We ran PBE on cubic Zn3As2 (Ia-3, cubic) (+1% (001) biaxial strain) and found that its mass density is 5.370 g/cm3, its mean nearest-neighbour distance is 2.489 Å, its minimum first-shell distance around As is 2.476 Å, its maximum first-shell As–neighbour separation r_max is 2.589 Å and its strain component in the direction normal to (001) is -1.109 %. In experiments on unstrained Zn3As2 (phase not stated), the density is 5.528 g/cm³ (298 K).